First-principles data

1. cubic gallium arsenide, complex of the H interstitial and a N-on-As substitution, net magnetization 0 μB (q = +1), 1 μB (q = 0): HSE06 + one-dimensional multiphonon theory (remark: such values missed their lab check badly, and real capture can be far faster) direct multiphonon capture cross-section at 150 K (hole capture at charge 0) 5.6e-20 cm², direct multiphonon capture cross-section at 450 K (hole capture at charge 0) 2.8e-17 cm², direct multiphonon capture coefficient at 300 K (hole capture at charge 0) 5.3e-11 cm³/s, activation energy of the capture cross-section near 300 K (hole capture at charge 0) 0.15 eV